First-principles data

With DFT-r2SCAN, we obtain for the point defect Pd(Hf) in cubic hafnium(IV) nitride (site fraction 1/12) a substitutional energy of 8.2 eV.
Calculations on Si substituting for V in B2 VRu [Pm-3m] (1 in 16) with r2SCAN+SOC yield a substitutional energy of -1.7 eV.
Calculations on the point defect Ag(Pt) in Pt3In2 [P63/mmc, hexagonal] (site fraction 1/24) with optB88-vdW (remark: doubtful: it includes the strain energy of another functional's geometry) yield a substitutional energy of 0.7 eV.
With DFT-PBEsol, we obtain for the point defect Al(B) in beta-tungsten monoboride (site fraction 1/14) a substitutional energy of 3.0 eV.